Simulation summary

formula	case	method	remark	result
zincblende BN	substitutional lithium impurity at the boron site	HSE06 hybrid DFT	the host's gap may be too narrow	trap level Et − Ev (+1/0) 0.46 eV; trap depth Ec − Et (+1/0) 5.33 eV; trap level Et − Ev (0/−1) 1.00 eV; trap depth Ec − Et (0/−1) 4.79 eV; trap level Et − Ev (−1/−2) 1.71 eV; trap depth Ec − Et (−1/−2) 4.08 eV
bulk BAs (F-43m) in which Zn substitutes for 6.25% of the B (N_Zn = 2.3×10²¹ cm⁻³)	periodic array of neutral dopants, at the undoped r2SCAN lattice, no spin-orbit coupling	r2SCAN meta-GGA	the same calculation in HSE06 missed its lab check	calculated Δ(EC − EV) on doping for the host-like band edges -0.232 eV
reaction Cu(Me-amd)* → Cu* + Me-amd* on Al-terminated θ-CuAl2(001) precovered with 6.8 CH3 per nm²	1.46 nm² cell, Me-amd: N,N'-dimethylacetamidinate	rev-vdW-DF2	this method missed its lab check on clean surfaces' barriers; the saddle has no imaginary mode on a rigid slab; the surface itself rearranges; the layer rearranges into a higher form than its reference, and a lower one may exist	transition-state energy relative to the gas-phase reactant -3.29 eV
clean (-111) surface of HfO2 in the monoclinic phase	band of the antisymmetric C-H stretch of CH3 bonded to Si (3 modes per cell) at the reacting site after the step SiMe2(NMe2)2 → SiMe2(NMe2)* + NMe2*, 1.3 nm² cell	rev-vdW-DF2	not checked against measurements; the product may have lower forms	per-cell infrared absorption intensity for light polarized normal to the surface 7.9 km/mol